Q: What does r2SCAN give for LaAgGa2 (R-3m) (remark: without LO-TO splitting)?
A: The highest optical phonon frequency at Γ is 183 cm-1.

Q: What does rVV10 give for SrGe2I6 (C2/m) (remark: without LO-TO splitting)?
A: The highest optical phonon frequency at Γ is 155 cm-1.

Task: estimate the WC result for ScPdP (F-43m) (remark: without LO-TO splitting).
Answer: highest optical phonon frequency at Γ 264 cm-1

Task: estimate the PET-OMat-S (machine-learned potential) result for CrMn2Ga (Fm-3m) (+1.2% biaxial strain in the (001) plane) (remark: without LO-TO splitting).
Answer: highest optical phonon frequency at Γ 266 cm-1

Task: estimate the HSE06 result for Mg2CuAlSe4 (I-42m) (remark: without LO-TO splitting).
Answer: highest optical phonon frequency at Γ 352 cm-1

Q: What does PBEsol give for TaMoRuPt (Pmmm) (remark: without LO-TO splitting)?
A: The highest optical phonon frequency at Γ is 225 cm-1.

Task: estimate the PET-OMAD-S (machine-learned potential) result for Rh3Ag2Sb (P-3m1) (remark: without LO-TO splitting).
Answer: highest optical phonon frequency at Γ 216 cm-1

Task: estimate the PBEsol result for LaAg3Si (I4mm) (remark: without LO-TO splitting).
Answer: highest optical phonon frequency at Γ 313 cm-1